Relaxed structures from a DFT study of Fe on Si's site at the perfect 60° dislocation in Si (Fd-3m)

They can include metastable forms and reference structures, such as a clean host or a free molecule. Learned potentials proposed many of the starting structures, and made any amorphous part.

The defect in the dipole's cell (FeSi575, net moment 2 μB), relaxed in r2SCAN:
576
Lattice="18.2425 -18.9558 -1.0481 21.6862 18.9558 0.6063 0 0 15.3992" pbc="T T T"
Si 17.631 -2.762 -0.058
Si 23.809 -0.421 -0.146
Si 25.938 0.424 -0.13
Si 19.806 -16.2 -0.004
Si 15.408 -15.433 0.024
Si 22.096 -15.4 0.014
Si 20.045 -6.727 0.05
Si 15.48 -3.599 0.005
Si 22.106 -3.568 -0.025
Si 24.314 -2.749 0.003
Si 15.611 -13.085 0.113
Si 22.267 -13.032 0.065
Si 17.822 -12.256 0.075
Si 24.543 -12.268 0.11
Si 17.878 -9.896 0.097
Si 24.593 -9.872 0.109
Si 20.092 -9.09 0.077
Si 13.496 -6.838 0.137
Si 26.847 -6.643 0.131
Si 15.639 -5.953 0.082
Si 22.257 -5.931 0.053
Si 11.299 -3.182 0.139
Si 13.529 -9.157 0.163
Si 26.85 -9.071 0.171
Si 29.099 -5.75 0.195
Si 29.105 -3.291 0.158
Si 11.329 -9.891 0.327
Si 10.895 -0.933 0.328
Si 31.54 -2.623 0.352
Si 32.214 -0.31 0.444
Si 9.127 -6.152 0.469
Si 38.785 -0.425 0.501
Si 34.483 0.4 0.506
Si 6.913 -6.798 0.587
Si 9.144 -3.864 0.578
Si 4.991 -2.744 0.748
Si 34.847 2.747 0.659
Si 30.733 3.823 0.863
Si 33.002 6.758 0.862
Si 5.432 -0.409 0.963
Si 7.709 0.311 1.035
Si 1.136 0.412 0.963
Si 30.787 6.111 0.974
Si 8.399 2.621 1.133
Si 28.599 9.848 1.115
Si 29.053 0.863 1.339
Si 10.847 3.29 1.346
Si 10.844 5.744 1.3
Si 26.474 6.729 1.261
Si 13.09 9.06 1.321
Si 26.418 9.069 1.263
Si 24.305 13.066 1.338
Si 28.596 3.11 1.368
Si 17.684 5.911 1.44
Si 24.306 5.926 1.401
Si 13.099 6.633 1.366
Si 19.896 6.707 1.438
Si 19.842 9.071 1.402
Si 15.347 9.861 1.378
Si 22.053 9.875 1.375
Si 22.099 12.235 1.391
Si 15.392 12.256 1.373
Si 17.666 13.02 1.411
Si 24.458 15.418 1.41
Si 15.634 2.725 1.503
Si 17.844 3.546 1.526
Si 24.462 3.579 1.522
Si 17.83 15.389 1.456
Si 20.116 16.186 1.468
Si 22.316 2.741 1.563
Si 13.98 -0.458 1.676
Si 20.535 -0.417 1.745
Si 16.12 0.388 1.671
Si 27.154 -0.322 1.824
Si 22.708 0.399 1.764
Si 16.475 -16.234 1.931
Si 18.723 -15.401 1.923
Si 18.758 -3.57 1.884
Si 14.38 -2.808 1.925
Si 20.942 -2.764 1.878
Si 18.913 -13.041 1.989
Si 21.155 -12.241 1.989
Si 21.212 -9.873 2.002
Si 16.79 -9.099 2.029
Si 23.451 -9.085 2.024
Si 16.736 -6.746 2.008
Si 23.416 -6.706 1.99
Si 18.921 -5.931 1.967
Si 25.651 -5.892 2.033
Si 12.367 -3.907 2.043
Si 25.539 -3.511 1.96
Si 27.78 -2.626 2.025
Si 14.566 -12.263 2.052
Si 14.606 -9.926 2.084
Si 27.974 -9.92 2.116
Si 30.232 -6.617 2.143
Si 12.435 -6.19 2.115
Si 32.522 -5.879 2.246
Si 10.234 -9.164 2.291
Si 32.643 -3.491 2.28
Si 34.988 -2.759 2.342
Si 31.208 0.692 2.312
Si 10.23 -6.864 2.356
Si 35.492 -0.426 2.425
Si 37.759 0.38 2.444
Si 5.868 -5.968 2.534
Si 8.128 -2.954 2.539
Si 5.941 -3.64 2.637
Si 33.941 3.616 2.645
Si 31.741 2.939 2.72
Si 10.849 -0.896 2.774
Si 34.047 5.944 2.755
Si 2.182 -0.396 2.889
Si 4.471 0.408 2.929
Si 8.569 -0.67 2.954
Si 4.941 2.746 2.988
Si 29.71 6.828 2.951
Si 29.696 9.13 3.019
Si 7.293 3.467 3.058
Si 7.416 5.858 3.092
Si 27.544 6.05 3.222
Si 9.708 6.599 3.2
Si 11.964 9.903 3.226
Si 25.325 9.904 3.185
Si 25.353 12.239 3.234
Si 12.16 2.626 3.328
Si 14.293 5.877 3.313
Si 23.2 6.726 3.322
Si 16.487 9.07 3.313
Si 23.144 9.079 3.291
Si 18.727 9.857 3.328
Si 18.776 12.227 3.334
Si 21.016 13.027 3.327
Si 14.412 3.494 3.397
Si 27.621 3.733 3.373
Si 21.016 5.914 3.369
Si 16.529 6.689 3.353
Si 21.189 15.389 3.383
Si 23.431 16.222 3.362
Si 12.695 0.306 3.505
Si 19.002 2.747 3.479
Si 25.546 2.792 3.47
Si 21.183 3.556 3.468
Si 17.225 -0.423 3.641
Si 19.387 0.4 3.642
Si 23.909 -0.397 3.716
Si 26.068 0.48 3.737
Si 19.791 -16.196 3.845
Si 22.108 -3.559 3.825
Si 17.638 -2.767 3.8
Si 15.457 -15.433 3.883
Si 22.082 -15.395 3.862
Si 22.26 -13.03 3.914
Si 17.832 -12.253 3.926
Si 17.884 -9.892 3.947
Si 20.096 -9.087 3.927
Si 20.048 -6.722 3.898
Si 15.641 -5.956 3.938
Si 22.261 -5.926 3.902
Si 15.491 -3.601 3.851
Si 11.225 -2.997 3.853
Si 24.322 -2.744 3.855
Si 15.622 -13.079 3.957
Si 24.537 -12.269 3.958
Si 24.588 -9.876 3.958
Si 13.542 -9.182 4.043
Si 26.846 -9.079 4.021
Si 13.513 -6.871 4.042
Si 26.839 -6.654 3.98
Si 29.091 -5.767 4.042
Si 29.082 -3.319 3.998
Si 11.337 -9.904 4.182
Si 31.511 -2.649 4.193
Si 32.088 -0.321 4.234
Si 9.139 -6.094 4.309
Si 34.417 0.403 4.33
Si 6.925 -6.751 4.432
Si 9.139 -3.795 4.405
Si 38.796 -0.428 4.358
Si 34.92 2.732 4.534
Si 5.016 -2.747 4.609
Si 30.801 3.786 4.727
Si 33.013 6.744 4.717
Si 1.124 0.416 4.81
Si 30.8 6.085 4.834
Si 5.531 -0.421 4.85
Si 7.877 0.29 4.97
Si 8.43 2.627 4.991
Si 28.601 9.897 4.965
Si 26.42 6.874 5.103
Si 26.394 9.18 5.109
Si 10.86 3.299 5.203
Si 10.849 5.749 5.154
Si 24.3 5.946 5.248
Si 13.102 6.636 5.217
Si 13.092 9.062 5.171
Si 15.349 9.859 5.229
Si 22.058 9.875 5.227
Si 22.102 12.236 5.243
Si 15.396 12.252 5.225
Si 24.314 13.057 5.186
Si 28.727 2.972 5.283
Si 17.686 5.908 5.295
Si 19.9 6.705 5.293
Si 19.845 9.07 5.255
Si 17.669 13.016 5.262
Si 17.835 15.383 5.308
Si 24.475 15.414 5.266
Si 20.117 16.185 5.318
Si 15.634 2.729 5.361
Si 22.305 2.755 5.414
Si 17.857 3.542 5.393
Si 24.445 3.593 5.378
Si 13.851 -0.498 5.502
Si 16.02 0.379 5.511
Si 20.552 -0.414 5.578
Si 22.711 0.411 5.583
Si 18.764 -3.57 5.739
Si 20.947 -2.761 5.73
Si 27.242 -0.326 5.712
Si 16.481 -16.233 5.805
Si 18.729 -15.404 5.789
Si 18.913 -13.043 5.845
Si 21.155 -12.242 5.844
Si 23.414 -6.706 5.842
Si 18.931 -5.929 5.82
Si 12.297 -3.733 5.807
Si 25.541 -3.51 5.811
Si 14.385 -2.807 5.764
Si 14.591 -12.274 5.909
Si 14.628 -9.948 5.945
Si 21.21 -9.874 5.855
Si 16.799 -9.095 5.881
Si 23.451 -9.087 5.876
Si 16.747 -6.74 5.86
Si 12.391 -6.058 5.932
Si 25.65 -5.893 5.885
Si 27.789 -2.643 5.876
Si 27.974 -9.918 5.966
Si 30.231 -6.616 5.994
Si 10.243 -9.138 6.129
Si 32.521 -5.877 6.093
Si 32.642 -3.488 6.126
Si 10.225 -6.836 6.196
Si 34.987 -2.759 6.187
Si 31.371 0.652 6.226
Si 35.465 -0.423 6.252
Si 37.747 0.382 6.284
Si 5.884 -5.948 6.393
Si 8.19 -2.946 6.414
Si 29.091 0.887 6.397
Si 5.984 -3.619 6.502
Si 34.009 3.626 6.506
Si 31.83 2.938 6.579
Si 34.071 5.953 6.611
Si 2.161 -0.397 6.722
Si 4.431 0.416 6.74
Si 4.936 2.749 6.828
Si 29.715 6.86 6.784
Si 8.771 -0.721 6.912
Si 7.29 3.479 6.897
Si 7.413 5.866 6.938
Si 29.705 9.159 6.856
Si 27.509 6.194 7.017
Si 9.706 6.604 7.049
Si 27.58 3.914 7.055
Si 23.15 9.085 7.149
Si 11.964 9.905 7.077
Si 25.325 9.933 7.064
Si 25.362 12.264 7.101
Si 12.158 2.596 7.185
Si 14.402 3.486 7.248
Si 14.289 5.871 7.166
Si 21.03 5.917 7.227
Si 16.526 6.687 7.204
Si 23.213 6.729 7.182
Si 16.486 9.068 7.164
Si 18.725 9.857 7.178
Si 18.774 12.225 7.185
Si 21.014 13.025 7.177
Si 21.182 15.386 7.232
Si 23.421 16.217 7.205
Si 19.043 2.755 7.348
Si 25.588 2.801 7.293
Si 12.758 0.282 7.429
Si 21.241 3.562 7.355
Si 17.234 -0.412 7.46
Si 23.832 -0.397 7.545
Si 19.414 0.405 7.479
Si 25.97 0.448 7.544
Si 17.636 -2.756 7.646
Si 19.805 -16.202 7.703
Si 22.095 -15.403 7.717
Si 15.485 -3.592 7.708
Si 22.112 -3.556 7.677
Si 24.321 -2.735 7.701
Si 15.448 -15.436 7.762
Si 15.621 -13.085 7.824
Si 22.266 -13.034 7.767
Si 17.83 -12.253 7.781
Si 24.542 -12.271 7.811
Si 17.883 -9.892 7.802
Si 24.591 -9.875 7.811
Si 20.096 -9.085 7.781
Si 13.504 -6.827 7.837
Si 20.049 -6.721 7.752
Si 26.844 -6.647 7.831
Si 15.646 -5.946 7.784
Si 22.261 -5.923 7.755
Si 11.303 -3.173 7.839
Si 13.542 -9.146 7.863
Si 26.849 -9.074 7.873
Si 29.097 -5.758 7.895
Si 29.1 -3.304 7.851
Si 11.343 -9.873 8.025
Si 31.538 -2.638 8.048
Si 10.895 -0.925 8.029
Si 32.219 -0.33 8.146
Si 9.133 -6.135 8.171
Si 38.785 -0.425 8.213
Si 34.49 0.394 8.212
Si 6.916 -6.768 8.288
Si 9.148 -3.851 8.28
Si 4.991 -2.745 8.448
Si 34.906 2.732 8.424
Si 30.83 3.848 8.526
Si 33.024 6.777 8.557
Si 5.431 -0.409 8.662
Si 7.708 0.311 8.734
Si 1.137 0.408 8.669
Si 30.81 6.137 8.669
Si 29.043 0.949 8.843
Si 8.396 2.621 8.831
Si 28.602 9.886 8.816
Si 28.664 3.21 8.934
Si 10.844 3.291 9.044
Si 10.842 5.744 9
Si 26.437 6.863 8.979
Si 13.09 9.061 9.021
Si 26.4 9.171 8.98
Si 24.306 13.065 9.045
Si 17.687 5.913 9.143
Si 24.322 5.942 9.11
Si 13.097 6.635 9.066
Si 19.899 6.71 9.141
Si 19.843 9.073 9.104
Si 15.347 9.861 9.079
Si 22.054 9.877 9.078
Si 22.1 12.237 9.093
Si 15.393 12.255 9.076
Si 17.668 13.02 9.113
Si 24.459 15.418 9.113
Si 15.636 2.728 9.206
Si 17.847 3.548 9.233
Si 17.831 15.389 9.161
Si 20.117 16.187 9.171
Si 22.426 2.77 9.307
Si 24.613 3.602 9.278
Si 13.982 -0.453 9.378
Si 16.121 0.391 9.374
Si 20.569 -0.398 9.451
Si 27.209 -0.276 9.484
Si 22.754 0.421 9.472
Si 18.735 -15.4 9.64
Si 18.768 -3.56 9.587
Si 14.383 -2.802 9.627
Si 20.956 -2.748 9.581
Si 16.492 -16.237 9.665
Si 18.919 -13.04 9.695
Si 21.16 -12.237 9.693
Si 21.217 -9.867 9.705
Si 16.788 -9.098 9.732
Si 23.456 -9.076 9.725
Si 16.739 -6.743 9.71
Si 23.425 -6.694 9.691
Si 18.925 -5.922 9.67
Si 25.66 -5.874 9.733
Si 12.371 -3.898 9.743
Si 25.557 -3.485 9.657
Si 27.799 -2.596 9.714
Si 14.558 -12.266 9.756
Si 14.602 -9.929 9.787
Si 27.974 -9.919 9.817
Si 30.23 -6.615 9.845
Si 12.444 -6.178 9.815
Si 32.521 -5.878 9.948
Si 10.25 -9.138 9.987
Si 32.639 -3.49 9.984
Si 34.984 -2.759 10.046
Si 31.158 0.723 9.953
Si 10.24 -6.843 10.058
Si 35.473 -0.425 10.144
Si 5.867 -5.961 10.242
Si 8.127 -2.95 10.242
Si 37.749 0.381 10.155
Si 5.94 -3.635 10.341
Si 33.89 3.613 10.365
Si 10.847 -0.894 10.475
Si 31.667 2.953 10.454
Si 34.036 5.937 10.457
Si 2.185 -0.399 10.594
Si 4.474 0.406 10.632
Si 29.74 6.894 10.639
Si 8.568 -0.668 10.655
Si 4.944 2.744 10.69
Si 29.715 9.182 10.714
Si 7.294 3.466 10.758
Si 7.417 5.857 10.793
Si 27.561 6.172 10.883
Si 9.708 6.6 10.901
Si 11.964 9.905 10.928
Si 25.32 9.923 10.925
Si 12.155 2.626 11.026
Si 27.961 3.916 11.012
Si 14.291 5.877 11.012
Si 23.207 6.726 11.031
Si 16.486 9.071 11.014
Si 23.145 9.08 10.996
Si 18.726 9.858 11.028
Si 18.776 12.227 11.035
Si 25.351 12.252 10.955
Si 21.017 13.027 11.029
Si 14.404 3.494 11.092
Si 21.022 5.916 11.072
Si 16.527 6.691 11.053
Si 21.19 15.388 11.085
Si 23.433 16.219 11.066
Si 12.692 0.306 11.205
Si 19.018 2.748 11.174
Si 21.207 3.559 11.168
Si 17.23 -0.425 11.339
Si 19.396 0.4 11.339
Si 25.827 2.873 11.275
Si 23.98 -0.345 11.422
Si 26.172 0.535 11.437
Si 22.136 -3.529 11.526
Si 17.635 -2.771 11.5
Si 19.806 -16.197 11.552
Si 15.424 -15.432 11.593
Si 22.093 -15.394 11.566
Si 22.266 -13.027 11.616
Si 17.828 -12.251 11.627
Si 17.886 -9.888 11.648
Si 20.101 -9.077 11.627
Si 20.059 -6.708 11.598
Si 15.629 -5.97 11.639
Si 22.276 -5.903 11.602
Si 15.487 -3.61 11.552
Si 11.223 -2.996 11.554
Si 24.359 -2.704 11.557
Si 15.614 -13.078 11.66
Si 24.541 -12.264 11.658
Si 24.592 -9.871 11.658
Si 13.508 -9.214 11.742
Si 26.849 -9.071 11.721
Si 13.498 -6.895 11.742
Si 26.843 -6.644 11.68
Si 29.091 -5.755 11.743
Si 29.091 -3.301 11.692
Si 11.294 -9.957 11.876
Si 31.502 -2.631 11.89
Si 31.998 -0.283 11.921
Si 9.138 -6.094 12.011
Si 34.357 0.414 12.031
Si 6.924 -6.753 12.137
Si 9.138 -3.796 12.107
Si 38.795 -0.431 12.061
Si 5.016 -2.748 12.315
Si 34.868 2.743 12.251
Si 30.317 3.642 12.323
Si 32.937 6.673 12.407
Si 1.125 0.417 12.511
Si 30.712 5.961 12.503
Si 5.534 -0.422 12.553
Si 7.879 0.289 12.673
Si 8.431 2.626 12.692
Si 28.604 9.896 12.67
Fe 28.207 2.476 12.77
Si 26.456 6.828 12.839
Si 26.409 9.146 12.828
Si 10.859 3.298 12.903
Si 10.849 5.749 12.854
Si 13.101 6.636 12.917
Si 13.091 9.062 12.872
Si 15.347 9.86 12.93
Si 22.055 9.875 12.928
Si 22.102 12.236 12.944
Si 15.394 12.253 12.927
Si 24.313 13.059 12.903
Si 15.624 2.724 13.05
Si 17.682 5.907 12.991
Si 24.316 5.942 12.951
Si 19.896 6.705 12.991
Si 19.842 9.07 12.955
Si 17.668 13.015 12.962
Si 17.833 15.381 13.009
Si 24.475 15.415 12.975
Si 20.115 16.183 13.019
Si 22.342 2.759 13.099
Si 17.844 3.539 13.076
Si 24.5 3.591 13.086
Si 13.848 -0.505 13.198
Si 16.016 0.375 13.205
Si 20.566 -0.411 13.272
Si 22.731 0.416 13.279
Si 18.767 -3.57 13.436
Si 20.951 -2.758 13.428
Si 16.478 -16.231 13.495
Si 18.728 -15.401 13.484
Si 18.915 -13.04 13.542
Si 21.159 -12.236 13.542
Si 23.429 -6.687 13.541
Si 18.929 -5.93 13.517
Si 12.291 -3.745 13.506
Si 25.574 -3.466 13.515
Si 14.378 -2.816 13.463
Si 27.29 -0.231 13.458
Si 14.566 -12.279 13.603
Si 14.615 -9.954 13.642
Si 21.217 -9.865 13.553
Si 16.789 -9.099 13.578
Si 23.459 -9.073 13.574
Si 16.744 -6.744 13.558
Si 12.381 -6.073 13.63
Si 25.669 -5.863 13.585
Si 27.833 -2.579 13.577
Si 27.975 -9.915 13.665
Si 30.23 -6.61 13.693
Si 10.226 -9.167 13.827
Si 32.519 -5.867 13.792
Si 32.636 -3.474 13.823
Si 10.217 -6.86 13.893
Si 34.983 -2.754 13.884
Si 35.443 -0.415 13.939
Si 31.316 0.689 13.946
Si 37.734 0.384 13.977
Si 5.884 -5.956 14.098
Si 8.188 -2.949 14.116
Si 5.984 -3.626 14.206
Si 31.592 2.998 14.197
Si 33.84 3.641 14.167
Si 34.039 5.951 14.303
Si 2.164 -0.395 14.421
Si 4.434 0.418 14.44
Si 29.074 1.01 14.352
Si 4.944 2.749 14.53
Si 29.698 6.807 14.468
Si 8.771 -0.725 14.614
Si 7.296 3.481 14.598
Si 7.417 5.867 14.637
Si 29.692 9.114 14.551
Si 27.69 3.624 14.707
Si 27.555 5.967 14.693
Si 9.708 6.606 14.749
Si 23.15 9.081 14.845
Si 11.965 9.909 14.776
Si 25.336 9.903 14.775
Si 25.368 12.242 14.808
Si 12.157 2.593 14.884
Si 14.401 3.483 14.944
Si 14.288 5.868 14.864
Si 21.025 5.914 14.921
Si 16.523 6.685 14.902
Si 23.209 6.727 14.877
Si 16.484 9.066 14.862
Si 18.722 9.855 14.877
Si 18.772 12.223 14.885
Si 21.012 13.024 14.877
Si 21.182 15.385 14.932
Si 23.419 16.222 14.906
Si 19.016 2.748 15.022
Si 25.573 2.771 15.019
Si 21.204 3.554 15.013
Si 12.757 0.277 15.127
Si 17.228 -0.419 15.153
Si 19.405 0.399 15.166
